Calculated properties

With HSE06, we obtain for orthorhombic RbPdRhF6 (Imma, #74) a theoretical smallest direct band-gap energy E_g,dir of 3.13 eV.

With r2SCAN, we obtain for orthorhombic YAg6Al6 (Immm, #71) an Y 4d partial density of states at the Fermi level per eV per Y atom of 0.67, an Ag 4d partial density of states at the Fermi level per eV per Ag atom of 0.053 and an Al 3p partial density of states at the Fermi level per eV per Al atom of 0.24.